PBEsol predicts that a (100)-oriented film of Al2 Ba1 S4 (about 8 Å thick, orientation given in the ordered crystal's axes, with oxygen in place of the outermost sulfur) has an ionization potential of 5.6 eV. LDA predicts that the (100) surface of GeO2 (space group Pnma) (4.8 Å film) has an ionization potential of 7.6 eV. LDA gives a two-dimensional structure of triclinic Br2 Se2 Zr1 (space group P-1) (layer number N = 1) an ionization potential of 6.0 eV. LDA predicts that a two-dimensional structure of monoclinic Ge1 I4 Pb1 (space group C2/m) (2L) has an ionization potential of 6.4 eV. HSE06 predicts that the (110) surface plane of tetragonal Ba3 N2 O1 Zn1 (space group P4/mmm) (d_slab = 14.4 Å) has an ionization potential of 2.8 eV. BLYP gives the (100) surface plane of tetragonal Al1 Sb1 (space group P42/mnm) (d_slab = 18.7 Å) an ionization potential of 4.8 eV. Experiment gives Al1 Sb1 (phase not stated) an ionisation energy of 5.22 eV (photothreshold). r2SCAN gives the (100) surface plane of tetragonal Br2 Cl4 Cs2 Sn1 (space group I4/mmm) (d_slab = 15.0 Å) an ionization potential of 7.2 eV. r2SCAN predicts that the (11-20) surface plane of trigonal F6 Ge1 Li1 Rb1 (space group P312) (d_slab = 7.8 Å) has an ionization potential of 7.2 eV. HSE12s predicts that the (010) surface plane of orthorhombic O3 Si1 Sr1 (space group Pna21) (d_slab = 16.9 Å) has an ionization potential of 6.8 eV. r2SCAN gives a (010) film of MgCdZnTe3 (about 9 Å thick (on the ordered crystal's own axes), with S for the outermost Te) an ionization potential of 5.8 eV. r²SCAN+D3(BJ) predicts that the (11-20) surface plane of hexagonal Al1 As1 Ca1 O1 (space group P63mc) (d_slab = 7.8 Å) has an ionization potential of 4.9 eV. r²SCAN+D4 gives a two-dimensional structure of monoclinic ordered BiSbS1.5Te1.5 (space group P2/m) (3L) an ionization potential of 5.2 eV.